## hexagonal close-packed Os
PBEsol + Boltzmann transport results
phonon-limited electrical resistivity along a at 373 K: 10.1 μΩ·cm
phonon-limited electrical resistivity along c at 373 K: 6.86 μΩ·cm
directionally averaged electron-phonon resistivity at 373 K: 8.73 μΩ·cm

## 8-formula-unit anatase TiO2 supercell with 4 Te substituted for Ti, space group P1, single quasi-random configuration, relaxed stress-free cell, referred to ideal anatase axes with a ≤ b
r2SCAN+rVV10 results
remark: not checked against measurements; the anatase cell is partly reconstructed; functionals give different forms of the anatase cell; the cell is polar, so this may be a frozen ferroelectric's response; includes local shifts around the defects
ionic dipole moment per unit volume from formal charges: 28.7 μC/cm2